Compound	System	Functional	Remark	Transition level above valence band of 4H-SiC (+1/0) [eV]	Transition level above valence band of 4H-SiC (0/-1) [eV]
Si-site Ti near the boundary between SiO₂ and polar-face 4H-SiC	1.3 Å into the 4H-SiC from interface 2, the C face, (000-1), of 4H-SiC against SiO2, at a site bonded to 4 C	r2SCAN	one site in one model; one charge is only metastable	-0.10	2.73